With DFT (LDA), we obtain for Mo3Si2 (space group P4/mbm) (on the lattice of Nb3Si2) (remark: doubtful: the average over energy may be far from the value at the Fermi level itself, and can even change the other way) a density of electronic states g(E) within roughly 0.2 eV on either side of the Fermi level of 0.721 states/eV per atom.